First-principles data

## amorphous Ga55In23Zn22 oxide
r2SCAN+rVV10 results
remark: a learned potential made the glass
electronic contribution to the dielectric constant: 3.89
ε_s: 13.5

## glassy In2O3-ZnO-SnO2 (21.3 mol% ZnO and 14.8 mol% SnO2, balance In2O3)
r2SCAN+rVV10 results
remark: a learned potential made the glass
electronic contribution to the dielectric constant: 4.55
ε_s: 16.5

## glassy SnO2–In2O3–SiO2–Ga2O3 (46.5 mol% SnO2, 17 mol% In2O3, 27.7 mol% SiO2, 8.8 mol% Ga2O3)
r2SCAN+rVV10 results
remark: a learned potential made the glass
electronic contribution to the dielectric constant: 3.69
ε_s: 12.3

## glassy Al2O3-HfO2-SiO2 (molar ratio 61.3:19.4:19.4)
r2SCAN+rVV10 results
remark: a learned potential made the glass
electronic contribution to the dielectric constant: 2.97
ε_s: 9.85

## glassy Hf0.9Al0.1O1.57N0.26
r2SCAN+rVV10 results
remark: a learned potential made the glass
electronic contribution to the dielectric constant: 4.65
ε_s: 20.1

## amorphous Si81P19 oxide
r2SCAN+rVV10 results
remark: a learned potential made the glass
electronic contribution to the dielectric constant: 2.18
ε_s: 4.04

## glassy ZnO–Ga2O3–In2O3–ZrO2 (40.3 mol% ZnO, 19.5 mol% Ga2O3, 14.8 mol% In2O3, 25.5 mol% ZrO2)
r2SCAN+rVV10 results
remark: a learned potential made the glass
electronic contribution to the dielectric constant: 4.02
ε_s: 16.0

## an amorphous solid of 72.2% SiO2, 27.8% Na2O by moles
r2SCAN+rVV10 results
remark: a learned potential made the glass
electronic contribution to the dielectric constant: 2.25
ε_s: 6.26